| Formula | Case | Theory | Remark | d_min(In–P) [Å] | Longest In–P bond length [Å] | In–Cl bond length to the adsorbate [Å] |
|---|---|---|---|---|---|---|
| clean (110) surface of InP | surface In atom (bonded to 3 P, and to Cl of the adsorbate; 0.3 Å below the adsorbate-free surface's top heavy atom) beside reacted SiHCl3 (split into Cl2HSi (on P) and Cl (on In)), surface concentration Γ = 0.68 nm⁻² | r2SCAN+rVV10 | other products may be lower | 2.51 | 2.67 | 2.38 |